Formula & Space group & Functional & Bare Drude plasma energy [eV] & Lowest principal unscreened plasma frequency [eV] & Lowest bulk plasmon energy [eV] & Solar absorptance of an opaque sample [%] & Visible light transmittance of a 10 nm film [%] & Bandwidth of hyperbolic dispersion [eV] \\
\hline
ScIr2Sn2 & Pmmn & r²SCAN & 3.82 & 2.77 & 14.38 & 50 & 27 & 0.00 \\